First-principles data

4H-silicon carbide, interstitial silicon, 4H polytype, charge +3, spin 1/2, about C3v symmetry, nucleus: C with 4 Si at 1.87 to 1.90 Å, 4.7 Å from the atom with the most spin, mean of 3 alike
functional: hybrid DFT (HSE06)
remark: this charge is never the stable one
principal ¹³C hyperfine value (smallest in size): 5.35 MHz
principal ¹³C hyperfine value (middle in size): 5.39 MHz
principal ¹³C hyperfine value (largest in size): 7.70 MHz
core-polarization part of the isotropic ¹³C hyperfine coupling: -0.63 MHz

diamond cubic silicon in Fd-3m, No. 227, substitutional sulfur complexed with a carbon interstitial defect, charge +1, spin 1/2, about Cs symmetry, nucleus: C with 1 S at 1.74 Å and 2 Si at 1.89 Å, part of the defect and with the most spin
functional: hybrid DFT (HSE06)
principal ¹³C hyperfine value (smallest in size): 20.9 MHz
principal ¹³C hyperfine value (middle in size): 21.5 MHz
principal ¹³C hyperfine value (largest in size): 180 MHz
core-polarization part of the isotropic ¹³C hyperfine coupling: -63.1 MHz

C in Fd-3m, As on C's site, charge 0, spin 1/2, about C3v symmetry, nucleus: C with 4 C at 1.54 to 1.56 Å, 2.96 Å from the atom with the most spin, mean of 3 alike
functional: hybrid DFT (HSE06)
remark: the cell is far too small for this state
principal ¹³C hyperfine value (smallest in size): 44.0 MHz
principal ¹³C hyperfine value (middle in size): 44.6 MHz
principal ¹³C hyperfine value (largest in size): 46.8 MHz
core-polarization part of the isotropic ¹³C hyperfine coupling: 0.63 MHz

alpha-Al2O3 in R-3c, C on O's site, charge +1, spin 1/2, about C1 symmetry, nucleus: C with 1 O at 1.56 Å and 3 Al at 1.94 to 2.06 Å, part of the defect and with the most spin
functional: hybrid DFT (HSE06)
remark: this charge is never the stable one
principal ¹³C hyperfine value (smallest in size): -10.8 MHz
principal ¹³C hyperfine value (middle in size): -13.1 MHz
principal ¹³C hyperfine value (largest in size): 198 MHz
core-polarization part of the isotropic ¹³C hyperfine coupling: -78.5 MHz

orthorhombic hafnium oxide (HfO$_{2}$) in Pca2$_{1}$, No. 29, carbon dopant on an oxygen site, charge -1, spin 1/2, on the O site with 4 Hf at a mean 2.18 Å, about C1 symmetry, nucleus: C with 4 Hf at 2.13 to 2.21 Å, part of the defect and with the most spin
functional: hybrid DFT (HSE06)
remark: the electron may be partly the host's own
principal ¹³C hyperfine value (smallest in size): -28.1 MHz
principal ¹³C hyperfine value (middle in size): -29.2 MHz
principal ¹³C hyperfine value (largest in size): 149 MHz
core-polarization part of the isotropic ¹³C hyperfine coupling: -68.6 MHz

β-silicon nitride, carbon dopant on a nitrogen site complexed with a carbon dopant on a nitrogen site, charge -1, spin 1/2, on the N site with 3 Si at a mean 1.73 Å and the N site with 3 Si at a mean 1.73 Å, about C3h symmetry, nucleus: C with 3 Si at 1.78 Å, part of the defect and with the most spin, mean of 2 alike
functional: hybrid DFT (HSE06)
remark: this charge is never the stable one
principal ¹³C hyperfine value (smallest in size): 32.8 MHz
principal ¹³C hyperfine value (middle in size): 32.8 MHz
principal ¹³C hyperfine value (largest in size): 150 MHz
core-polarization part of the isotropic ¹³C hyperfine coupling: -44.5 MHz